Calculated properties

SiGeO4 in C2/c by mBEEF (remark: doubtful: it includes the strain energy of another functional's geometry) → ΔE_mix vs. C2/c SiO₂ and C2/c GeO₂ 12.65 meV atom⁻¹